First-principles data

compound	symmetry	system	method	average lattice thermal conductivity at 300 K (BTE, r2SCAN) with the atomic mass of one element changed [W m⁻¹ K⁻¹]	largest eigenvalue of κ_lat (r2SCAN, phonon BTE, T = 300 K, one element's mass altered) [W m⁻¹ K⁻¹]	minimum over directions of the lattice thermal conductivity κ_l at 300 K from r2SCAN Boltzmann transport with mass substitution on one element [W m⁻¹ K⁻¹]	lattice thermal conductivity anisotropy κ_max/κ_min at 300 K with one element's mass changed (BTE, r2SCAN)	direction-averaged κ_L at 300 K without isotope scattering (r2SCAN phonon BTE, modified atomic mass for one element) [W m⁻¹ K⁻¹]	mean phonon Γ/ω at 300 K (r2SCAN BTE, atomic mass of one species altered) [%]
BaBe2N2	I4/mcm	temperature: 300, mass of: Ba, mass: 12.0	Boltzmann equation in r2SCAN, with Ba's mass set to 12	16.96	21.71	7.48	2.90	16.99	1.54
wolframite-type magnesium tungsten oxide	P2/c, No. 13	temperature: 300, grain: 20, mass of: Mg, mass: 114.8	Boltzmann equation in r2SCAN, with Mg's mass set to 114.8	7.24	10.31	4.81	2.14	7.39	1.60
ordered InSb0.25P0.75	P-43m, No. 215	temperature: 300, mass of: Sb, mass: 31.0	Boltzmann equation in r2SCAN+rVV10, with Sb's mass set to 31	29.58	29.58	29.58	1.00	29.73	0.33
Ag2CdSnTe3Se	Cm	temperature: 300, mass of: Ag, mass: 63.5	Boltzmann equation in r2SCAN+rVV10, with Ag's mass set to 63.5	0.86	0.94	0.74	1.27	0.87	7.47
CsLiCdTe2 (cesium lithium cadmium telluride)	I-4m2, No. 119	temperature: 300, mass of: Cd, mass: 200.6	Boltzmann equation in r2SCAN+rVV10, with Cd's mass set to 200.6	1.18	1.38	0.77	1.79	1.19	2.80
Ag2MgSiSeS3	Cm, No. 8	temperature: 300, mass of: Ag, mass: 63.5	Boltzmann equation in r2SCAN, with Ag's mass set to 63.5	1.04	1.27	0.87	1.46	1.05	5.75
CuHg2AlTe4 (copper mercury aluminum telluride)	I-4, No. 82	temperature: 300, mass of: Hg, mass: 112.4	Boltzmann equation in r2SCAN, with Hg's mass set to 112.4	1.62	1.75	1.56	1.12	1.62	3.57
SiTeS	P21/c, No. 14	temperature: 300, mass of: Si, mass: 127.6	Boltzmann equation in r2SCAN+rVV10, with Si's mass set to 127.6	1.61	2.70	0.71	3.82	1.64	1.56